DFT results

| compound | symmetry | functional | result |
|---|---|---|---|
| SrLa₂ | P3̄m1 | r2SCAN | Im ε_inter at ħω = 0.5 eV 52; Im ε_inter at ħω = 0.75 eV 41; Im ε_inter at ħω = 1 eV 37; Im ε_inter at ħω = 1.25 eV 32; Im ε_inter at ħω = 1.5 eV 29; Im ε_inter at ħω = 2 eV 17 |
| Na₃TiF₈ | Cmcm | r2SCAN | mh* (∥ c) 7.9 mₑ |